{"formula": "wurtzite CdS", "sg": "P63mc", "experimental value": "formation enthalpy = -161.9 kJ/mol (hexagonal)", "xc": "DFT-PBE", "ΔHf [eV per atom]": -0.7}
{"formula": "PdCuSn2", "sg": "R3", "xc": "PET-MAD-S 1.6 (machine-learned potential)", "ΔHf [eV per atom]": -0.2}
{"formula": "TaSTe", "sg": "F-43m", "xc": "DFT (LDA)", "remark": "doubtful: it includes the strain energy of another functional's geometry", "ΔHf [eV per atom]": -0.7}
{"formula": "ordered Sn0.75Ge0.25O", "sg": "P21", "xc": "revTPSS", "remark": "doubtful: it includes the strain energy of another functional's geometry", "ΔHf [eV per atom]": -1.2}
{"formula": "GeBi2Te4", "sg": "R3m", "case": "two-dimensional (2D) nanosheet, 1-layer slab", "xc": "r2SCAN+rVV10", "remark": "doubtful: it includes the strain energy of another functional's geometry", "ΔHf [eV per atom]": -0.1}
{"formula": "RbKPtCl6", "sg": "F-43m", "xc": "PET-OMat-S (machine-learned potential)", "ΔHf [eV per atom]": -1.4}
{"formula": "Mg5Ge", "sg": "R32", "xc": "DFT-PBE", "ΔHf [eV per atom]": 0.0}
{"formula": "InAlO3", "sg": "R32", "xc": "MACE-MPA-0 (machine-learned potential)", "ΔHf [eV per atom]": -2.4}